First-principles data

According to HSE06, a (0001) slab of intermetallic Ni2ZnAl2 (P-3m1, no. 164) (4.9 Å thick) (remark: doubtful) has a density of states within about 0.2 eV of the Fermi level of 0.384 states/eV per atom.
At the MS-PBEl level, the (110) surface of Hf2ZnIn (P4/mmm) (8.5 Å film) shows a density of states within about 0.2 eV of the Fermi level of 0.961 states/eV per atom.